Computed values

At the DFT-PBEsol level, MoS3 (P63) shows a cell volume per atom of 20 Å3/atom.

According to DFT-PBEsol, monoclinic Sn6Se5Te (C2/m) has a cell volume per atom of 27 Å3/atom.

According to AM05, Sr2Cu2ZnO2S2 (I4/mmm) has a cell volume per atom of 15 Å3/atom.

At the DFT-r2SCAN level, TaVPt6 (Cmmm) shows a cell volume per atom of 15 Å3/atom.